First-principles data

HSE06+SOC predicts that free carriers (electrons) in lithium hexafluoroniobate (space group R-3) (remark: The electrons are so heavy that they may hop rather than move in bands, which the calculation assumes) has a Seebeck coefficient at 300 K (doping 1e+18 per cm³) of -860 μV/K, a Seebeck coefficient at 300 K (doping 1e+19 per cm³) of -662 μV/K, a Seebeck coefficient at 300 K (doping 1e+20 per cm³) of -463 μV/K and a Seebeck coefficient at 300 K (doping 1e+21 per cm³) of -265 μV/K.
HSE06 gives CrAl3Zn2O8 (space group R-3m) an electronic permittivity of 3.45, a refractive index of 1.86, a birefringence of 0.055, a reflectance below the gap of 0.090 and an electronic polarisability of 14.5 Å³ per formula unit.
r²SCAN gives A15 V3Sb a phonon-limited resistivity at 300 K of 130.0 μΩ cm.
HSE06+SOC predicts that bulk Janus 2H-molybdenum sulfoselenide has a undoped carriers of each sign (900 K) of 3.7e+16 per cm³.
r²SCAN predicts that Ti3ZrSb2P2 (space group P3m1) has a plasma energy (a) of 2.3 eV and a plasma energy (c) of 1.9 eV.
r2SCAN+SOC gives free carriers (electrons) in BiLa3O6 (space group R-3) (remark: The electrons are so heavy that they may hop rather than move in bands, which the calculation assumes) a Seebeck coefficient at 600 K (doping 1e+18 per cm³) of -749 μV/K, a Seebeck coefficient at 600 K (doping 1e+19 per cm³) of -551 μV/K, a Seebeck coefficient at 600 K (doping 1e+20 per cm³) of -352 μV/K and a Seebeck coefficient at 600 K (doping 1e+21 per cm³) of -142 μV/K.
r²SCAN gives Pt2Y5O12 (space group C2/m) a mean phonon frequency (Y) of 183 cm-1, a mean phonon frequency (Pt) of 208 cm-1 and a mean phonon frequency (O) of 431 cm-1.
r²SCAN gives orthorhombic zinc monoarsenide a formation energy of -0.20 eV per atom.
r²SCAN predicts that Zn3YSi (space group I4mm) has an electron phonon coupling lambda of 0.20, a three lowest branches share of lambda of 34 %, a superconducting temperature of 0.00 K, a superconducting temperature anisotropic of 0.00 K, a Sommerfeld coefficient with phonon enhancement of 2.5 mJ/(K² mol of formula units) and a states of both spins at Fermi level of 0.18 per eV per atom.
r2SCAN+U+rVV10 predicts that Mn3Tl2Cl8 (space group C2/m) has a mean phonon frequency (Tl) of 43 cm-1, a mean phonon frequency (Mn) of 148 cm-1 and a mean phonon frequency (Cl) of 156 cm-1.
r2SCAN+SOC gives Y3O3S (space group R-3) (remark: The undoped crystal's own electrons and holes change the coefficient by 10 μV/K or more up to 10¹⁸ per cm³ at 600 K and up to 10¹⁹ at 900 K, and the second set's often at heavier doping and lower temperature too. Those values, of which some even have their sign reversed, hang on the gap, and on giving electrons and holes the same relaxation time. r2SCAN usually makes a gap too narrow. HSE06 gives these bands a gap of 1.39 eV) a undoped Seebeck coefficient (a, 600 K) of -584 μV/K, a undoped Seebeck coefficient (a, 900 K) of -420 μV/K, a undoped Seebeck coefficient (c, 600 K) of -625 μV/K and a undoped Seebeck coefficient (c, 900 K) of -434 μV/K.
r²SCAN predicts that HfY2S5 (space group Pnma) has a highest polar longitudinal frequency of 367 cm-1.
r²SCAN gives rubidium metatitanate (space group Cmce) (T = 300 K) a median free path (heat carriers) of 6.3 nm, a median speed (heat carriers) of 2.1 km/s and a median lifetime (heat carriers) of 3.1 ps.
r2SCAN+SOC predicts that free carriers (electrons) in wurtzite indium monophosphide (space group P63mc) has a Seebeck coefficient at 900 K (doping 1e+18 per cm³) of -349 μV/K, a Seebeck coefficient at 900 K (doping 1e+19 per cm³) of -177 μV/K and a Seebeck coefficient at 900 K (doping 1e+20 per cm³) of -120 μV/K.
HSE06+SOC predicts that free carriers (electrons) in Ni4TiHf2Sb4 (space group I-42m) has a highest power factor over relaxation time (300 K) of 12 ×10¹⁰ W/(m K² s), a highest power factor over relaxation time (600 K) of 37 ×10¹⁰ W/(m K² s) and a highest power factor over relaxation time (900 K) of 68 ×10¹⁰ W/(m K² s).
r2SCAN+SOC gives holes in ZnInAlTeSe3 (space group P1) a Seebeck coefficient at 300 K (doping 1e+18 per cm³) of 449 μV/K, a Seebeck coefficient at 300 K (doping 1e+19 per cm³) of 260 μV/K, a Seebeck coefficient at 300 K (doping 1e+20 per cm³) of 120 μV/K and a Seebeck coefficient at 300 K (doping 1e+21 per cm³) of 55 μV/K.
r²SCAN gives TlLi4F7 (space group F-43m) a highest phonon frequency of 617 cm-1, a highest longitudinal phonon frequency at gamma of 617 cm-1, a mean phonon frequency of 309 cm-1, a Debye temperature of the mean phonon frequency of 593 K, a widest phonon gap of 22 cm-1 and a zero point energy of 57.5 meV/atom.
r2SCAN+rVV10 gives AgRb2Cl3 (space group Pnma) a mean phonon frequency (Rb) of 77 cm-1, a mean phonon frequency (Ag) of 69 cm-1 and a mean phonon frequency (Cl) of 139 cm-1.
r2SCAN+rVV10 and r2SCAN predicts that Hg3Cs2I8 (space group Cm) has an elastic constant (C44) of 3.4 GPa, an elastic constant (C55) of 4.4 GPa, an elastic constant (C66) of 6.1 GPa, an elastic constant (C15) of 0.9 GPa, an elastic constant (C25) of -2.6 GPa and an elastic constant (C35) of 0.3 GPa.
r2SCAN+U predicts that VNbF6 (space group Fm-3m) (remark: has imaginary modes; without LO-TO splitting) has a highest zone-center phonon of 604 cm⁻¹.
r²SCAN predicts that chalcopyrite Ga2AsP (space group I-42d) (at 300 K) has a frequency below which heat is carried (50%) of 54 cm-1 and a frequency below which heat is carried (90%) of 118 cm-1.
r²SCAN gives Mg3ZnO4 (space group Pmmm) a formation energy of -2.62 eV per atom.
r2SCAN and r2SCAN+rVV10 gives NbTl3S4 (space group I-43m) (remark: signs depend on the cell's orientation) an electrons' part of the Pockels coefficient (r41) of -1.07 pm/V.
r2SCAN+SOC gives Sr2ZnHfS5 (space group Cmc21) a undoped Seebeck coefficient with scattering by density of states (900 K) of -668 μV/K.
r2SCAN+SOC gives free carriers (electrons) in lanthanum yttriate (space group P21/m) a highest power factor over relaxation time (300 K) of 3.3 ×10¹⁰ W/(m K² s), a highest power factor over relaxation time (600 K) of 8.9 ×10¹⁰ W/(m K² s) and a highest power factor over relaxation time (900 K) of 15 ×10¹⁰ W/(m K² s).
r2SCAN+U predicts that Cr2SiO4 (space group Fddd) (at 300 K) has a lattice thermal conductivity (a) of 15 W/(m K), a lattice thermal conductivity (b) of 6.7 W/(m K) and a lattice thermal conductivity (c) of 21 W/(m K).
r²SCAN gives Y2O6Se (space group I41/acd) a vibrational free energy (50 K) of 70 meV/atom, a vibrational free energy (100 K) of 69 meV/atom, a vibrational free energy (200 K) of 61 meV/atom, a vibrational free energy (298 K) of 45 meV/atom, a vibrational free energy (600 K) of -39 meV/atom and a vibrational free energy (1000 K) of -204 meV/atom.
r2SCAN and r2SCAN+rVV10 predicts that hexagonal cesium cadmium tribromide has an electronic permittivity of 3.31, an ionic permittivity of 4.77, a refractive index of 1.82, a birefringence of 0.039, a reflectance below the gap of 0.084 and an electronic polarisability of 17.4 Å³ per formula unit. In experiments on CsCdBr3 (P63/mmc), the refractive index is 1.76 (hexagonal, at 1000 nm).
r²SCAN predicts that CrBa3O6 (space group Cmc21) (remark: signs depend on the cell's orientation) has a piezoelectric stress coefficient (e15) of 0.00 C/m², a piezoelectric stress coefficient (e24) of 0.04 C/m², a piezoelectric stress coefficient (e31) of -0.14 C/m², a piezoelectric stress coefficient (e32) of -0.15 C/m² and a piezoelectric stress coefficient (e33) of -0.14 C/m².
r2SCAN+rVV10 gives C6H12MnN8O2 (space group C2/c) a vibrational free energy (50 K) of 197 meV/atom, a vibrational free energy (100 K) of 196 meV/atom, a vibrational free energy (200 K) of 188 meV/atom, a vibrational free energy (298 K) of 177 meV/atom, a vibrational free energy (600 K) of 121 meV/atom and a vibrational free energy (1000 K) of 8 meV/atom.
r2SCAN+SOC predicts that SnInSbSe (space group R3m) (remark: The undoped crystal's own electrons and holes change the coefficient by 10 μV/K or more up to 10²⁰ per cm³ at 300 K, up to 10²⁰ at 600 K and up to 10²¹ at 900 K, and the second set's often at heavier doping and lower temperature too. Those values hang on the overlap, and on giving electrons and holes the same relaxation time. r2SCAN can close a real gap. HSE06 gives these bands no gap) has a undoped conductivity over relaxation time (300 K) of 19 ×10¹⁸ per Ω m s, a undoped conductivity over relaxation time (600 K) of 21 ×10¹⁸ per Ω m s and a undoped conductivity over relaxation time (900 K) of 23 ×10¹⁸ per Ω m s.
r²SCAN predicts that Mg3InGaO6 (space group R3m) (at 300 K) has a lattice thermal conductivity (a) of 29 W/(m K), a lattice thermal conductivity (b) of 29 W/(m K) and a lattice thermal conductivity (c) of 11 W/(m K).